Calculated properties

Within OFR2, an antimony dopant on a magnesium site in MgCu$_2$SiS$_4$ in Pmn2$_1$ (1 in 4) is found to have a calculated widest gap near the Fermi level of 0.522 eV and a calculated gap between filled and empty levels of 0.522 eV. In experiments on undoped MgCu2SiS4 (orthorhombic, Pmn21), the band gap is 3.2 eV. Within HSE06 hybrid DFT, the Sr$_2$VN$_3$ (001) surface in C2/c (6.1 Å film) is found to have an electron affinity of 1.56 eV. Within r2SCAN meta-GGA, Ti substituting for Sc in ScAgSe2 in P-3m1 (1 in 9) is found to have a net spin moment of the cell of 0.999 μB and a largest spin moment on one atom of 0.833 μB. Within WC, a neutral lanthanum-on-strontium antisite in SrLaPSe in R3m (28-atom cell, from the pure elements) (remark: doubtful: it includes the strain energy of another functional's geometry) is found to have a defect formation energy of -0.28 eV. A lead dopant on a ruthenium site in Ba$_3$ZrRu$_2$O$_9$ in P6$_3$/mmc (1 in 4) was studied in HSE06 hybrid DFT (remark: doubtful: the cells may be in different spin or electronic states, so their differences needn't come from the stated change), where its substitution energy equals 1.07 eV. Within r2SCAN meta-GGA, a neutral nickel vacancy defect (site 1 of 3) in PtNi$_6$AgAl$_8$ in Cmmm (32-atom cell) is found to have a mean outward shift of the defect site's first shell of neighbours of -0.067 Å and a largest shift of a host atom of 0.188 Å. the YSc$_2$CuAl$_3$Ge$_2$ (010) surface in Amm2 (17.7 Å film) was studied in PET-MAD-S 1.6 (machine-learned potential), where its surface energy equals 1.30 J/m². Within r2SCAN meta-GGA, the MgTi (101) surface in P4/nmm (13.7 Å film) is found to have a surface energy of 1.47 J/m².